amorphous InGaZnO4 (cooled at 270 K/ps), 12 O atoms (those within 4 Å of the defect) at an O vacancy holding one H (charge +1; as H on metal; the missing O was bonded to 1 Ga and 3 Zn; nearest metals Ga at 1.8 Å, Zn at 2.1 Å, Zn at 2.3 Å, Zn at 2.8 Å and Zn at 2.9 Å) by r²SCAN (remark: not checked against measurements; a learned potential made the glass; without the cell's charged background, about 0.2 eV higher per unit of positive charge) → mean initial-state O 1s binding-energy shift (relative to the same atoms without the defect) 0.16 eV